First-principles data

Sc5Si3 (P63/mcm), Nb substituting for Sc (8-fold site), 1 in 30 / DFT-r2SCAN / ΔE_sub: 0.5 eV
ScInGaN3 (C2/m), Al substituting for Ga (site 1 of 2), 1 in 4 / r2SCAN+D3(BJ)-ATM / ΔE_sub: -2.1 eV